DFT results

Task: estimate the rev-vdW-DF2 result for the reaction Ru(hfac)* + H* → Ru* + Hhfac* on Ru(0001) (Hhfac: hexafluoroacetylacetone (enol), hfac: hexafluoroacetylacetonate) (remark: this method missed its lab check; the saddle is only one stage's, and another may be higher; the barrier may be far too high, as the path may not begin at the reactant's lowest pose; DFT didn't follow the whole path).
Answer: ETS − EIS, with the reactants adsorbed separately as the initial state 1.83 eV

Q: What does optB88-vdW//rev-vdW-DF2 give for the reaction cyclo[C(CH2CH2)CHCHCHCH]* + O* → cyclo[C(CHCH2)CHCHCHCH]* + OH* on Mo(110) (remark: the same calculation in rev-vdW-DF2 missed its lab check)?
A: The ETS − EIS, with the reactants adsorbed separately as the initial state is 1.26 eV.